Computed values

formula	space group	method	result
CsAcVS4	P21/m	r2SCAN+rVV10 shifted to the HSE06 gap	calculated absorption onset energy minus bandgap 0.10 eV; E_onset (direct absorption, α = 10/μm) 2.25 eV; α at 589 nm (direct transitions only) 1.2 per μm; ideal solar cell efficiency η (thickness L = 0.5 μm, direct absorption) 20.7 %
monoclinic AuS₃Se₂Y₆	No. 12	DFT-r2SCAN	elastic modulus c46 21.1 GPa
hexagonal Te₂W	No. 187	r2SCAN+rVV10 shifted to the HSE06 gap	n(E ⊥ c) at 589 nm 4.91; refractive index along the c axis at 589 nm 3.25
monoclinic Ag₂AuSn₄	No. 12	DFT-r2SCAN	mean atomic volume 23.4 A^3/atom